DFT results

Task: estimate the GGA-PBE result for Sr2ZrCAs4 (C2/m, No. 12).
Answer: mean distance from the As site to its 2 nearest neighbours 2.657 Å

Q: What does GGA-PBE give for AsP4TaO10 (Pc, No. 7)?
A: The mean distance from the As site to its 2 nearest neighbours is 1.822 Å.